Computed values

With DFT-PBEsol, we obtain for Li3ZnSn (space group R3m) a calculated band gap of 0.00 eV.
Calculations on O$_{N}$ (site 4 of 6) in ordered Sc$_{0.5}$In$_{0.5}$N (space group P3m1, No. 156) (site fraction 1/18) with DFT-PBEsol (remark: doubtful) yield a net spin moment of the cell of 0.500 μB and a largest spin moment on one atom of 0.037 μB.
With DFT-r2SCAN, we obtain for Sn$_{4}$Ge$_{2}$PbSi (space group Pm, No. 6) a volume of 30.6 Å³/atom.
With SCAN, we obtain for ScAlIn$_{2}$O$_{6}$ (space group Cm, No. 8) (remark: doubtful: the cell and its end members may not have kept one structure) an energy of mixing from ScAl3O6 and ScIn3O6 in the Cm structure of 56.12 meV/atom.
With DFT-PBEsol, we obtain for V$_{Al}^{×}$ in ordered Ga$_{0.75}$Al$_{0.25}$As (space group I$\bar{4}$2m, No. 121) (40-atom supercell) a calculated widest gap near the Fermi level of 0.617 eV and a calculated gap between filled and empty levels of 0.000 eV. In experiments on Ga0.75Al0.25As (alloy, F-43m), the band gap is 1.81 eV (film, 300 K, direct, reflectivity).
With DFT-PBEsol, we obtain for a (11$\bar{2}$0)-oriented surface of CdInAlO$_{4}$ (space group R3m, No. 160) (6.7 Å thick film) an electron affinity of 4.81 eV.
Calculations on K$_{2}$Bi$_{3}$Pb (space group R$\bar{3}$m, No. 166) with vdW-DF-cx (remark: doubtful: the cell and its end members may not have kept one structure) yield an energy of mixing from KBi2 and KPb2 in the Fd-3m structure of -3.558 meV/atom.
With revPBE, we obtain for a (100)-oriented surface of MoCo$_{2}$B$_{4}$ (space group Immm, No. 71) (7.6 Å thick film) a work function of 5.06 eV.
Calculations on ordered Al$_{0.25}$Ga$_{0.75}$P$_{0.125}$As$_{0.875}$ (space group Cm, No. 8) with DFT-r2SCAN yield a volume of 22.6 Å³/atom.
Calculations on Mn$_{2}$Co$_{3}$Ni$_{3}$ (space group P$\bar{4}$m2, No. 115) with PW91 yield a density of states within about 0.4 eV of the Fermi level of 1.372 states/eV per atom, a spin polarisation near the Fermi level of 13.89 % and a largest spin moment on one atom of 2.773 μB.
With DFT-PBE, we obtain for a (11$\bar{2}$0)-oriented surface of α-calcium digermanide (6.0 Å thick film) (remark: doubtful: it includes the strain energy of another functional's geometry) a surface energy of 0.75 J/m2.
With DFT-PBEsol, we obtain for Mn$_{Ru}$ in löllingite-type ruthenium diarsenide (site fraction 1/8) a lattice constant a of 5.425 Å, a lattice constant b of 6.163 Å, a lattice constant c of 2.950 Å, a mean distance from the doped site to its 6 nearest neighbours of 2.412 Å and a change in volume per atom of -0.811 %.
With DFT-r2SCAN, we obtain for a (11$\bar{2}$0)-oriented surface of ordered AlP$_{0.25}$As$_{0.5}$Sb$_{0.25}$ (space group P3m1, No. 156) (6.1 Å thick film) a surface energy of 0.73 J/m2.
Calculations on a (0001)-oriented surface of alpha-gadolinium metal (8.7 Å thick film) with revPBE yield a magnetic moment of 8.17 μB/atom.
With MACE-MPA-0 (machine-learned potential), we obtain for NiAs-type SnCu a formation energy of -0.02 eV/atom.
With HSE06@PBE, we obtain for V$_{Se}^{×}$ (site 5 of 6) in ordered W$_{0.25}$Mo$_{0.75}$S$_{0.5}$Se$_{1.5}$ (space group Cm, No. 8) (24-atom supercell) a calculated widest gap near the Fermi level of 0.569 eV and a calculated gap between filled and empty levels of 0.569 eV.
With EAM (force field), we obtain for the (11-20) surface of AuAg (space group P-6m2) (10.1 Å film) a surface energy of 1.12 J/m2.
With SevenNet-0 (machine-learned potential), we obtain for a (11$\bar{2}$0)-oriented surface of ordered In$_{0.5}$Ga$_{0.5}$P$_{0.5}$Sb$_{0.5}$ (space group P3m1, No. 156) (6.4 Å thick film) a surface energy of 0.27 J/m2.
Calculations on a sheet of ZrTiAs2Br2 (space group P2/m) (2 layers) with DFT (LDA) yield a work function of 5.12 eV.
With DFT-PBE, we obtain for a vanadium atom occupying a Hf lattice site (next to 2 C and 1 N) in Hf$_{2}$Ti$_{2}$CN (space group Pm, No. 6) (with 25% vanadium) a lattice constant a of 5.118 Å, a lattice constant b of 3.150 Å, a lattice constant c of 5.118 Å, a mean distance from the doped site to its 3 nearest neighbours of 2.088 Å and a change in volume per atom of -4.527 %.
Calculations on Cu$_{3}$Sn (space group P6$_{3}$/mmc, No. 194) with MACE-MPA-0 (machine-learned potential) yield a formation energy of 0.01 eV/atom. Measurements on Cu3Sn (ε) find a formation enthalpy of -31 kJ/mol (298 K).
Calculations on a (110)-oriented surface of Ca$_{2}$ZnN$_{2}$ (space group I4/mmm, No. 139) (10.0 Å thick film) with PBE+D3(BJ) yield an electron affinity of 2.57 eV.
Calculations on a (010)-oriented surface of B$_{3}$AlP$_{2}$As$_{2}$ (space group Cm, No. 8) (3.4 Å thick film) with HSE06+D3(BJ) yield a calculated band gap of 2.07 eV.
With PBE+D3(BJ), we obtain for a sheet of TiSeTe (space group R3m, No. 160) (2 monolayers) a cleavage energy of 0.51 J/m2.
Calculations on Mg$_{Ti}$ (site 2 of 2) in HfTi$_{2}$TaSi$_{8}$ (space group Pm, No. 6) (site fraction 1/4) with optB88-vdW (remark: doubtful: it includes the strain energy of another functional's geometry) yield a substitution energy of 2.68 eV.
Calculations on a (110)-oriented surface of YAl$_{2}$N$_{3}$ (space group Cmc2$_{1}$, No. 36) (5.0 Å thick film) with rev-vdW-DF2 (remark: doubtful: it includes the strain energy of another functional's geometry) yield a surface energy of 1.77 J/m2.
With DFT-PBE, we obtain for TaPO$_{5}$ (space group P4/nmm, No. 129) an elastic constant C44 of 47.30 GPa, a Poisson's ratio (Hill average) of 0.266, a longitudinal speed of sound in a polycrystal of 6.071 km/s, a transverse speed of sound in a polycrystal of 3.426 km/s and an elastic Debye temperature of 491.6 K.
With rSCAN, we obtain for a (001)-oriented surface of W$_{2}$MoSi$_{6}$ (space group C222, No. 21) (19.9 Å thick film) a work function of 4.32 eV.
Calculations on a (11$\bar{2}$0)-oriented surface of HfTiVN$_{3}$ (space group P3m1, No. 156) (4.6 Å thick film) with DFT-PBE (remark: doubtful) yield a mean distance to the nearest neighbour of 2.025 Å, a distance between the film's outermost nuclei of 3.142 Å and a shortest distance between two atoms of 1.924 Å.
Calculations on a (100)-oriented surface of tetragonal zirconium trialuminide (6.0 Å thick film) with DFT-PBE yield a density of states within about 0.2 eV of the Fermi level of 0.718 states/eV per atom.
Calculations on the (111) surface of L12 Au3Ag (space group Pm-3m) (7.0 Å film) with DFT-r2SCAN yield a work function of 5.05 eV.
With DFT-r2SCAN, we obtain for V$_{Pb}^{×}$ (8-fold site) in lead hafnate (space group Pbam, No. 55) (40-site supercell, all Δμ = 0 relative to the elemental phases) (remark: doubtful: it includes the strain energy of another functional's geometry) a formation energy of 4.71 eV.